amorphous In-Ga-Zn oxide (In:Ga:Zn = 5:1:3), Zn atom (bonded to 4 O at 1.92 to 2.04 Å), defect-free, quenched sample 2
functional: LAK on r²SCAN geometries
remark: such values missed their lab check; a learned potential made the glass
⁶⁷Zn NQCC (C_Q): -17.0 MHz